Computed values

We ran r²SCAN on Sc2TaC2 [C2/c, No. 15] (-2% biaxial strain in the (001) plane) and found that its mean density of states in a window of roughly ±0.2 eV centred on E_F is 0.335 states/eV per atom, its elastic strain energy is 12.79 meV/atom and its average in-plane stress (tensile positive) is -7.306 GPa.